First-principles data

CaAuAs [#194] was studied in PBEsol (remark: without LO-TO splitting), where its maximum zone-center phonon frequency (no LO-TO splitting) equals 215 cm-1.
NaBaHfBiO6 [#216] was studied in PBE, where its calculated band gap equals 0.9 eV.